DFT results

Within r2SCAN meta-GGA, trigonal Ru3ZrSi2 in P-3m1, trigonal is found to have a vL (polycrystal) of 6.596 km s⁻¹, a polycrystalline transverse sound velocity of 3.445 km s⁻¹ and an elastic Debye temperature θD of 476.7 K.
rhombohedral In3SnGe2Sb3 in R3, rhombohedral was studied in GGA-PBEsol, where its vL (polycrystal) equals 3.222 km s⁻¹, its polycrystalline transverse sound velocity equals 1.686 km s⁻¹ and its elastic Debye temperature θD equals 189.0 K.
cubic In4SbP3 in P-43m, cubic was studied in PET-OMAD-S (machine-learned potential), where its vL (polycrystal) equals 4.289 km s⁻¹, its polycrystalline transverse sound velocity equals 2.332 km s⁻¹ and its elastic Debye temperature θD equals 256.6 K.
cubic CuGaSn in F-43m, cubic was studied in SevenNet-l3i5 (machine-learned potential), where its vL (polycrystal) equals 3.381 km s⁻¹, its polycrystalline transverse sound velocity equals 1.313 km s⁻¹ and its elastic Debye temperature θD equals 163.6 K.
Within GGA-PBEsol, tetragonal ZnHfN2 in I41/amd, tetragonal is found to have a vL (polycrystal) of 5.684 km s⁻¹, a polycrystalline transverse sound velocity of 3.136 km s⁻¹ and an elastic Debye temperature θD of 466.2 K.
W2Ru2CN in Pm was studied in GGA-PBEsol, where its vL (polycrystal) equals 5.855 km s⁻¹, its polycrystalline transverse sound velocity equals 3.035 km s⁻¹ and its elastic Debye temperature θD equals 448.6 K.
Within SevenNet-l3i5 (machine-learned potential), cubic VCu3 in Pm-3m, cubic is found to have a vL (polycrystal) of 5.451 km s⁻¹, a polycrystalline transverse sound velocity of 2.663 km s⁻¹ and an elastic Debye temperature θD of 382.4 K.
MgSr2Zn in Fm-3m was studied in MACE-MPA-0 (machine-learned potential), where its vL (polycrystal) equals 3.492 km s⁻¹, its polycrystalline transverse sound velocity equals 2.088 km s⁻¹ and its elastic Debye temperature θD equals 213.7 K.